Computed values

Compound  Symmetry  System  Theory  Remark  Result
transition state for conversion of Ga(C2H5)I2 and HI into GaI3 and C2H6 by homogeneous vapor-phase protonolysis  -  singlet PES  ωB97X-D3(BJ)  -  Ga-C distance (breaking bond) 2.07 Å; Ga-C Mayer bond order (breaking bond) 0.76; H-I distance (breaking bond) 1.81 Å; H-I Mayer bond order (breaking bond) 0.59; Ga-I distance (forming bond) 2.77 Å; Ga-I Mayer bond order (forming bond) 0.49
gas-phase dissociation Hdmamp → (CH3)2NCHC(CH3)2OH + H  -  parent molecule: 1-dimethylamino-2-methyl-2-propanol  CCSD(T)//ωB97X-D3(BJ)  not checked against measurements  bond dissociation energy at 0 K 3.94 eV
rhombohedral BaTiO3  R3m, rhombohedral  Li interstitial defect, μ_i = μ_i(pure element) for every species  rev-vdW-DF2 with HSE06 band edges  a lower state may be missing; not checked against measurements  formation energy with Fermi level in mid gap -0.44 eV; most stable charge with Fermi level in mid gap 1 e
surface reaction Co(CO)3(a) → Co(CO)2(a) + CO(a) on Si-terminated CoSi2(111) with Co preadsorbed at 2.7 atoms nm⁻²  -  supercell area of 1.12 nm²  harmonic transition-state theory on optB88-vdW//rev-vdW-DF2  the same calculation in rev-vdW-DF2 missed its lab check on clean surfaces' barriers; the program warned about an electronic state  log10 of the backward rate constant in s⁻¹ (300 °C, per site at unit coverages) 9.8
the gas-phase protolysis TaH2F3 + H2 → TaH3F2 + HF  -  -  transition-state theory with Eckart tunneling on ωB97M-V//ωB97X-D3(BJ)  this method missed its lab check on rates  log10 of the rate constant in cm³ molecule⁻¹ s⁻¹ (100 °C, high-pressure limit) -31.7; log10 of the rate constant in cm³ molecule⁻¹ s⁻¹ (200 °C, high-pressure limit) -27.5; log10 of the rate constant in cm³ molecule⁻¹ s⁻¹ (300 °C, high-pressure limit) -24.8; log10 of the rate constant in cm³ molecule⁻¹ s⁻¹ (400 °C, high-pressure limit) -22.9
α-cristobalite SiO2(101) with 4.9 single silanols per nm²  -  band of the bend of OH bonded to Si (the higher in wavenumber of 2 such; one mode per cell) at the reacting site after the step Ge-O-H* + Hf(NMe2)4 → Ge-O-Hf(NMe2)3* + HNMe2 (earlier: GeCl4 binds at O-H and loses Cl as HCl, then H2O replaces the grafted group's Cl with OH, releasing HCl (three times)), 1.6 nm² cell  rev-vdW-DF2  not checked against measurements; the product may have lower forms  infrared intensity (per cell, field normal to the surface) 100 km/mol
AlEt3 adsorbed on hydroxylated bixbyite Y2O3(111), with 3.1 bridging OH per nm²  -  coverage 0.52 per nm², intact  r2SCAN+rVV10  -  shortest bond from adsorbate C to surface Y 2.88 Å; shortest bond from adsorbate Al to surface O 1.80 Å; largest change in Al-C bond length on adsorption 0.107 Å
La2O3(0001) (hexagonal, hydroxylated, 10.0 OH/nm²)  -  surface O atom (bonded to H and 2 La, and to Ta of the adsorbate; donating an H bond to O; 0.1 Å below the adsorbate-free surface's top heavy atom) beside the adsorbed product of the step O-H* + O-Ta(NMe2)4* → (O)2Ta(NMe2)3* + HNMe2 (earlier: Ta(NMe2)5 binds at O-H and loses NMe2 as HNMe2), 0.83 nm⁻² coverage  HSE06 ΔSCF on r2SCAN+rVV10 geometries  its lab check passed, but had no case like this; one of several forms of this termination; the surface is metastable, as it has a lower form; the product may have lower forms; a little less sure, as it converged slowly  core-level O 1s binding energy (from the vacuum level of the adsorbate-free surface, calibrated to one measured line) 534.68 eV